Within RPBE on r2SCAN geometries, rhenium impurity atoms dissolved in WC (P6̄m2) (rich limits set by the pure elements or spontaneous vacancies, ignoring other compounds) (remark: the same calculation in r2SCAN missed its lab check) is found to have an equilibrium activation energy for diffusion by the W vacancy mechanism, relative to its most stable site (W-rich limit) of 9.96 eV and an equilibrium activation energy for diffusion by the W vacancy mechanism, relative to its most stable site (C-rich limit) of 9.55 eV.
Within RPBE on r2SCAN geometries, tin impurity atoms dissolved in W₂C (P3̄1m) (rich limits set by the pure elements or spontaneous vacancies, ignoring other compounds) (remark: the same calculation in r2SCAN missed its lab check; this route is in doubt) is found to have an equilibrium activation energy for diffusion by the W vacancy mechanism, relative to its most stable site (W-rich limit) of 3.66 eV and an equilibrium activation energy for diffusion by the W vacancy mechanism, relative to its most stable site (C-rich limit) of 3.60 eV.